| compound | space group | case | method | remark | result |
|---|---|---|---|---|---|
| PbCd2Hg2Se5 | P1 | neutral Hg vacancy (site 2 of 2), 30-atom cell | PBEsol | - | average outward breathing displacement of the defect's nearest neighbours -0.163 Å; maximum change in position of a host atom 0.454 Å |
| Ca3IrSn3 | P-1 | neutral calcium vacancy (V_Ca) (8-fold site), 28-atom cell, μi = μi(pure element) | r2SCAN | - | formation energy E_f 2.93 eV |
| La7Zr | Fm-3m | calcium at the lanthanum position (Ca_La) (next to 12 La), 1 out of 28 | r2SCAN | doubtful | ΔE_sub 0.40 eV |
| Sc5Co2In4 (100) | Pbam | 11.2 Å slab | r2SCAN | - | average nearest-neighbour interatomic distance 2.676 Å; slab thickness between the outermost nuclei 10.71 Å; shortest nearest-neighbor distance 2.422 Å |
| Mg2Ir5B2Ge | P4/mbm | P substituting for B, 1 in 8 | PBEsol | - | DOS within ~0.4 eV of EF 0.229 states/eV per atom |
| HfSnS4 | Pmc21 | sheet, 1 layer | PET-OMAD-S+D3(BJ) (machine-learned potential) | - | E_f -0.98 eV/atom |
| CrMnIrSi | F-43m | nickel at the silicon position (Ni_Si), 1 out of 8 | r²SCAN+rVV10 | - | DOS within ~0.4 eV of EF 0.359 states/eV per atom; spin polarization near the Fermi level 76.08 %; total magnetization of the cell 60 Bohr magnetons; highest spin magnetic moment among all atomic sites 3.879 Bohr magnetons |
| CoPd3Ni3 (11-20) | R3m | 3.9 Å slab | MACE-MPA-0 (machine-learned potential) | - | surface energy σ 1.80 J m-2 |
| Hf5ZrN4O6 | Cm | neutral Hf vacancy (site 4 of 5), 32-atom cell | PBEsol | - | total magnetization of the cell 4 Bohr magnetons; highest spin magnetic moment among all atomic sites 1.092 Bohr magnetons |
| HfRu2Ge (110) | Fm-3m | 8.8 Å slab | HSE06 | - | DOS within ~0.2 eV of EF 0.291 states/eV per atom |
| Zr8N3O2 | C2/m | Hf substituting for Zr (next to 2 N and 2 O), 1 in 16 | r2SCAN | - | DOS within ~0.4 eV of EF 0.475 states/eV per atom |
| D022 NbPd3 | - | germanium at the palladium position (Ge_Pd) (site 1 of 2), 6.67% Ge doping | MS-B86bl | - | DOS within ~0.4 eV of EF 0.533 states/eV per atom |